W₂SSe₃ (P3m1), uniaxial strain ε = -0.5% along [1-100]; DFT (r2SCAN) (remark: doubtful); average electron effective mass: 0.46 m₀
hexagonal cadmium monosulfide, +4.5% [11-20]/[0001] shear strain; DFT (r2SCAN); average electron effective mass: 0.16 m₀ [experiment: unstrained CdS (hexagonal, P63mc): electron mass 0.21 m_e]
Sn₅O₆ (P2₁/c), uniaxial strain ε = +2.4% along [001]; vdW-DF-cx; average electron effective mass: 0.65 m₀
MgZnSn₂O₆ (R3), lattice fixed to that of CdZnSn₂O₆; DFT (PBE); average electron effective mass: 0.21 m₀
PbFCl-type yttrium oxide chloride; DFT (PBE); average electron effective mass: 0.58 m₀
YScIn₂N₄ (Cm), +3% [001]/[010] shear strain; DFT (PBEsol); average electron effective mass: 0.16 m₀
Cd2As3I (C2/c), +3% biaxial strain in the (001) plane; DFT (PBEsol); average electron effective mass: 0.28 m₀
Lu2ScInN4 (I-4m2); DFT (PBEsol); average electron effective mass: 0.24 m₀
BaSnF6 (R-3); revPBE; average electron effective mass: 0.81 m₀
Ge₃Si₃N₈ (Pm); DFT (PBEsol); average electron effective mass: 0.38 m₀
MgSiV2O8 (Amm2); DFT (PBEsol) (remark: doubtful); average electron effective mass: 1.96 m₀
La₄O₄SSe (P2/m); RPBE (remark: doubtful); average electron effective mass: 1.11 m₀
YScInAlO₆ (R3), uniaxial strain ε = +3% along [1-100]; DFT (PBE); average electron effective mass: 0.45 m₀
α-lithium aluminium oxide (R-3m), under biaxial strain of -0.75% in the (0001) plane; PBEsol+D3(BJ); average electron effective mass: 0.53 m₀
Al₆PAs₅ (P3m1); DFT (PBE); average electron effective mass: 0.38 m₀
InGaZnO4 (R3m), -1% biaxial strain in the (0001) plane; DFT (PBEsol); average electron effective mass: 0.19 m₀ [experiment: unstrained InGaZnO4 (amorphous): electron mass 0.34 m_e]
h-BN (P63/mmc), +0.8% uniaxial strain along [11-20]; DFT (PBEsol); average electron effective mass: 0.52 m₀
hafnium(IV) oxide (Pca2₁); rSCAN; average electron effective mass: 2.00 m₀
BaPbSn₂O₆ (I4mm); DFT (LDA); average electron effective mass: 0.21 m₀
theta-aluminum(III) oxide (C2/m), under biaxial strain of +1.6% in the (001) plane; SCAN; average electron effective mass: 0.38 m₀
KCrAs₂O₇ (C2), under biaxial strain of -1.5% in the (001) plane; DFT (PBEsol) (remark: doubtful: the cells may differ in a second way, such as a distortion that only some of them made, so their differences needn't come from the stated change); average electron effective mass: 0.72 m₀
Ga₃AlN₄ (Amm2), uniaxial strain ε = +2% along [010]; DFT (LDA); average electron effective mass: 0.20 m₀
WMo₃S₈ (Pmm2), under biaxial strain of -0.75% in the (010) plane; r²SCAN+D3(BJ) (remark: doubtful); average electron effective mass: 0.68 m₀
2H-gallium monophosphide, under biaxial strain of -1% in the (0001) plane; AM05 (remark: doubtful); average electron effective mass: 0.33 m₀ [experiment: unstrained GaP (zincblende, F-43m): electron mass 0.35 m_e]